DFT results

We ran PBEsol, harmonic on NiWB2 [No. 62] (element: Ni) and found that its root-mean-square displacement of Ni along one axis at 298 K by PBEsol is 0.055 Å.